* H$_{2}$O$_{2}$* → 2 OH* on Cl-precovered Ir(111) (7.8 Cl/nm²), 1.03 nm² cell: RPBE//rev-vdW-DF2 (remark: the layer rearranges into a higher form than its reference, and a lower one may exist; the saddle has no imaginary mode on a rigid slab; the search may have missed a lower arrangement of the layer; the saddle is mainly another motion than the bond's breaking) reverse activation energy relative to the separately adsorbed products 1.95 eV
* CH$_{3}$CH$_{2}$I* dissociation to CH$_{3}$CHI* + H* on F/Mo(110) with 10.7 F atoms/nm², 1.12 nm² cell: RPBE//rev-vdW-DF2 (remark: the layer rearranges into a higher form than its reference, and a lower one may exist; an adsorbed state may be short-lived; the layer has a lower arrangement that the search missed) reverse activation energy relative to the separately adsorbed products 1.10 eV
* the reaction H2* → 2 H* on Ru(10-15) precovered with 1.8 chd per nm², 1.69 nm² cell, chd: 1,3-cyclohexadiene: r²SCAN+rVV10//rev-vdW-DF2 (remark: the same calculation in rev-vdW-DF2 missed its lab check on clean surfaces' barriers) reverse activation energy relative to the separately adsorbed products 0.81 eV, transition-state energy relative to the gas-phase reactant -0.71 eV